Simulation summary

uncovered (111) face of silver, band of the rock of CH3 bonded to Si (mixed with the antisymmetric Si-C stretch of CH3 bonded to Si; the 3rd highest in wavenumber of 3 such; 2 modes per cell) at the reacting site after the step SiMe3(NMe2) → SiMe3* + NMe2*, 1.2 nm² per periodic cell | r2SCAN+rVV10 (remark: such values missed their lab check in r2SCAN+rVV10; the product may have lower forms) | intensity-weighted mean harmonic frequency: 677 cm⁻¹ | harmonic wavenumber after deuteration (H → D): 517 cm⁻¹
amorphous Ga₂O₃ (a-Ga₂O₃), O atom (bonded to 3 Ga at 1.85 to 1.95 Å) (the 4th highest in coupling of 4 such), quenched structure 7, no defects | HSE06 on r2SCAN geometries (remark: such values missed their lab check; a learned potential made the glass) | ¹⁷O quadrupole coupling C_Q (eQV_zz/h): 5.45 MHz